{"compound": "perovskite-type CaTiO₃", "system": "(001) film clamped to the lattice of SrRuO3, space group Pmn21, pseudocubic axes a ≤ b", "method": "PBEsol", "remark": "not checked against measurements", "site-averaged Ti polar displacement δ_a [Å]": 0.116, "polar displacement parallel to b averaged over titanium sites [Å]": 0.116, "mean polar displacement Δ_Ti along c [Å]": 0.000}